Relaxed structures from a DFT study of atomic H adsorbed on Rh(111) precovered with 1.9 hfac per nm²

They can include metastable forms and reference structures, such as a clean host or a free molecule. Learned potentials proposed many of the starting structures, and made any amorphous part.

A slab (C15F18H4O6Rh100), relaxed in rev-vdW-DF2 with the first 50 atoms held:
143
Lattice="13.4753 0 0 -6.7377 11.67 0 0 0 25" pbc="T T F"
Rh 0 1.556 6
Rh 2.695 1.556 6
Rh 5.39 1.556 6
Rh 8.085 1.556 6
Rh 10.78 1.556 6
Rh -1.347 3.89 6
Rh 1.348 3.89 6
Rh 4.043 3.89 6
Rh 6.738 3.89 6
Rh 9.433 3.89 6
Rh -2.695 6.224 6
Rh 0 6.224 6
Rh 2.695 6.224 6
Rh 5.39 6.224 6
Rh 8.085 6.224 6
Rh -4.043 8.558 6
Rh -1.347 8.558 6
Rh 1.348 8.558 6
Rh 4.043 8.558 6
Rh 6.738 8.558 6
Rh -5.39 10.892 6
Rh -2.695 10.892 6
Rh 0 10.892 6
Rh 2.695 10.892 6
Rh 5.39 10.892 6
Rh 1.348 0.778 8.2
Rh 4.043 0.778 8.2
Rh 6.738 0.778 8.2
Rh 9.433 0.778 8.2
Rh 12.128 0.778 8.2
Rh 0 3.112 8.2
Rh 2.695 3.112 8.2
Rh 5.39 3.112 8.2
Rh 8.085 3.112 8.2
Rh 10.78 3.112 8.2
Rh -1.347 5.446 8.2
Rh 1.348 5.446 8.2
Rh 4.043 5.446 8.2
Rh 6.738 5.446 8.2
Rh 9.433 5.446 8.2
Rh -2.695 7.78 8.2
Rh 0 7.78 8.2
Rh 2.695 7.78 8.2
Rh 5.39 7.78 8.2
Rh 8.085 7.78 8.2
Rh -4.043 10.114 8.2
Rh -1.347 10.114 8.2
Rh 1.348 10.114 8.2
Rh 4.043 10.114 8.2
Rh 6.738 10.114 8.2
Rh 6.734 2.323 10.339
Rh 5.383 4.656 10.341
Rh 4.041 7 10.341
Rh 0.003 0.003 10.356
Rh 2.697 0.01 10.386
Rh 1.355 2.341 10.38
Rh 4.052 2.303 10.4
Rh 12.125 2.333 10.354
Rh 9.422 2.355 10.416
Rh -2.686 4.68 10.365
Rh 0.024 4.654 10.397
Rh 2.688 4.658 10.363
Rh 8.086 4.678 10.354
Rh -4.042 7.005 10.361
Rh -1.336 6.998 10.355
Rh 1.365 7 10.41
Rh 6.73 6.988 10.407
Rh -5.374 9.331 10.369
Rh -2.705 9.326 10.377
Rh 0.018 9.318 10.369
Rh 2.701 9.342 10.366
Rh 5.415 9.324 10.379
Rh -1.347 11.653 10.354
Rh 1.355 11.663 10.355
Rh 4.022 11.66 10.389
Rh -0.031 1.542 12.521
Rh 8.084 1.616 12.533
Rh 10.777 1.578 12.524
Rh -1.37 3.864 12.546
Rh 4.068 3.876 12.531
Rh 6.716 3.884 12.487
Rh -0.011 6.249 12.55
Rh 7.995 6.178 12.525
Rh 2.694 6.283 12.545
Rh -1.343 8.565 12.513
Rh 4.06 8.598 12.496
Rh -5.399 10.915 12.522
Rh -2.701 10.874 12.52
Rh 5.398 10.904 12.513
Rh 2.717 1.546 12.57
Rh 5.427 1.545 12.583
Rh 9.424 3.924 12.588
Rh -2.674 6.234 12.59
Rh 5.332 6.225 12.559
Rh 1.333 8.568 12.588
Rh 6.738 8.55 12.57
Rh -0.027 10.873 12.556
Rh -4.019 8.58 12.718
Rh 2.691 10.909 12.736
Rh 1.389 3.87 12.85
H -0.085 4.698 13.547
O 6.897 1.285 14.242
O 3.979 5.945 14.227
O 8.891 5.332 14.264
O 7.323 7.849 14.43
C 3.832 4.576 14.466
C -3.512 6.15 14.514
C 0.356 11.593 14.467
O 2.548 1.783 14.569
O 1.699 8.852 14.57
C 2.404 4.229 14.739
C -3.706 7.61 14.666
C 8.53 8.354 14.683
C 1.811 11.296 14.667
C 1.894 2.89 14.849
C 2.365 9.977 14.757
H 9.108 0.429 15.162
F 6.122 4.433 15.198
H -2.876 8.097 15.187
F -5.839 10.538 15.19
F -0.178 1.769 15.341
H 1.845 5.007 15.272
F 4.343 8.721 15.25
F -2.436 4.231 15.45
F 4.931 0.011 15.455
C 4.835 4.147 15.551
C -2.64 5.553 15.63
F -0.737 9.782 15.636
C 3.608 9.792 15.645
F 4.423 10.874 15.648
C -0.585 11.127 15.591
F -1.436 6.169 15.721
C -5.018 9.547 15.651
C 0.751 2.632 15.845
F 4.766 2.837 15.831
F -3.818 10.101 15.898
F 0.114 3.757 16.216
F 4.585 4.83 16.695
F -3.259 5.703 16.827
F 7.939 9.128 16.824
F -0.095 11.515 16.796
F 3.22 9.568 16.917
F 1.262 2.059 16.955

A slab (C15F18H3O6Rh100), relaxed in rev-vdW-DF2 with the first 50 atoms held:
142
Lattice="13.4753 0 0 -6.7377 11.67 0 0 0 25" pbc="T T F"
Rh 0 1.556 6
Rh 2.695 1.556 6
Rh 5.39 1.556 6
Rh 8.085 1.556 6
Rh 10.78 1.556 6
Rh -1.347 3.89 6
Rh 1.348 3.89 6
Rh 4.043 3.89 6
Rh 6.738 3.89 6
Rh 9.433 3.89 6
Rh -2.695 6.224 6
Rh 0 6.224 6
Rh 2.695 6.224 6
Rh 5.39 6.224 6
Rh 8.085 6.224 6
Rh -4.043 8.558 6
Rh -1.347 8.558 6
Rh 1.348 8.558 6
Rh 4.043 8.558 6
Rh 6.738 8.558 6
Rh -5.39 10.892 6
Rh -2.695 10.892 6
Rh 0 10.892 6
Rh 2.695 10.892 6
Rh 5.39 10.892 6
Rh 1.348 0.778 8.2
Rh 4.043 0.778 8.2
Rh 6.738 0.778 8.2
Rh 9.433 0.778 8.2
Rh 12.128 0.778 8.2
Rh 0 3.112 8.2
Rh 2.695 3.112 8.2
Rh 5.39 3.112 8.2
Rh 8.085 3.112 8.2
Rh 10.78 3.112 8.2
Rh -1.347 5.446 8.2
Rh 1.348 5.446 8.2
Rh 4.043 5.446 8.2
Rh 6.738 5.446 8.2
Rh 9.433 5.446 8.2
Rh -2.695 7.78 8.2
Rh 0 7.78 8.2
Rh 2.695 7.78 8.2
Rh 5.39 7.78 8.2
Rh 8.085 7.78 8.2
Rh -4.043 10.114 8.2
Rh -1.347 10.114 8.2
Rh 1.348 10.114 8.2
Rh 4.043 10.114 8.2
Rh 6.738 10.114 8.2
Rh 6.735 2.323 10.34
Rh 5.383 4.656 10.342
Rh 4.041 7 10.341
Rh 0.003 0.001 10.358
Rh 2.697 0.008 10.387
Rh 1.357 2.338 10.375
Rh 4.051 2.301 10.399
Rh 12.123 2.335 10.357
Rh 9.421 2.356 10.418
Rh -2.684 4.678 10.365
Rh 0.03 4.652 10.398
Rh 2.691 4.657 10.359
Rh 8.087 4.679 10.358
Rh -4.042 7.004 10.36
Rh -1.334 6.998 10.356
Rh 1.362 7.001 10.41
Rh 6.73 6.987 10.409
Rh -5.374 9.331 10.37
Rh -2.703 9.325 10.376
Rh 0.018 9.318 10.37
Rh 2.701 9.342 10.366
Rh 5.415 9.323 10.381
Rh -1.346 11.653 10.355
Rh 1.355 11.663 10.356
Rh 4.022 11.661 10.39
Rh -0.029 1.553 12.523
Rh 8.084 1.617 12.535
Rh 10.777 1.578 12.524
Rh -1.338 3.883 12.527
Rh 4.064 3.873 12.533
Rh 6.713 3.884 12.489
Rh -0.008 6.211 12.527
Rh 7.994 6.178 12.531
Rh 2.682 6.278 12.542
Rh -1.341 8.564 12.514
Rh 4.058 8.594 12.496
Rh -5.399 10.912 12.522
Rh -2.701 10.873 12.521
Rh 5.4 10.906 12.514
Rh 2.717 1.544 12.567
Rh 5.426 1.546 12.582
Rh 9.428 3.924 12.592
Rh -2.661 6.225 12.588
Rh 5.326 6.222 12.562
Rh 6.737 8.55 12.57
Rh 1.332 8.566 12.59
Rh -0.027 10.872 12.556
Rh -4.013 8.573 12.717
Rh 2.691 10.909 12.737
Rh 1.362 3.882 12.802
O 6.894 1.282 14.244
O 3.947 5.946 14.225
O 8.906 5.313 14.262
O 7.339 7.822 14.42
C 3.787 4.579 14.46
C -3.496 6.133 14.508
C 0.354 11.59 14.467
O 2.5 1.795 14.557
O 1.701 8.85 14.569
C 2.348 4.24 14.705
C -3.69 7.591 14.663
C 8.546 8.334 14.677
C 1.808 11.295 14.667
C 1.841 2.903 14.827
C 2.366 9.977 14.755
H 9.105 0.428 15.163
F 6.061 4.448 15.231
H 1.784 5.022 15.228
H -2.86 8.079 15.184
F 4.346 8.724 15.246
F -5.83 10.514 15.188
F -0.238 1.795 15.324
F -2.405 4.208 15.4
F 4.927 0.004 15.453
C 4.773 4.144 15.558
C -2.604 5.529 15.601
C -5.009 9.524 15.649
F -0.742 9.774 15.629
C 3.61 9.795 15.64
F 4.424 10.878 15.64
C -0.589 11.119 15.589
F -1.398 6.145 15.672
C 0.705 2.643 15.828
F 4.714 2.83 15.821
F -3.811 10.079 15.901
F 0.085 3.771 16.218
F 4.494 4.809 16.707
F -3.195 5.664 16.814
F 7.946 9.101 16.82
F -0.099 11.503 16.795
F 1.218 2.051 16.927
F 3.226 9.571 16.914
